DFT results

| Formula | Space group | Theory | Band gap by QSGW with the vertex [eV] | Least direct gap by QSGW with the vertex [eV] |
|---|---|---|---|---|
| Na₃SbO₄ | P2/c | QSGW with the vertex | 6.21 | 6.21 |